Computed values

r2SCAN gives ilmenite magnesium metastannate a calculated minimum direct band gap of 3.74 eV.

r2SCAN gives a neutral La vacancy in La2IrCu3 (space group R-3m) a change in total supercell magnetisation on introducing a vacancy of 0.00 μ_B.

r2SCAN+rVV10 gives Hf6N (space group P-31m) a total magnetic moment per atom of 0.0 μB/atom.

the study of a defect in HSE06 (with r2SCAN+rVV10's lattice and size correction) predicts that the point defect Hf$_{\mathrm{Sn}}$ in SrSn$_{2}$O$_{3}$ (space group Pcca, #54) has an E$_{C}$ − E$_{D}$ (HSE06) of 0.65 eV and a HSE06-calculated depth ΔE of the deepest defect level from the closer of E$_{c}$ and E$_{v}$ of 1.13 eV.